## Mn substituting for Si at the Σ5 (310)[001] symmetric tilt grain boundary in fluorite NiSi₂, substituting for Si 2.1 Å from the boundary plane, one solute atom per 0.92 nm²
r²SCAN results
remark: not checked against measurements
E_seg relative to a substitutional site in bulk NiSi₂ (negative if bound): 0.45 eV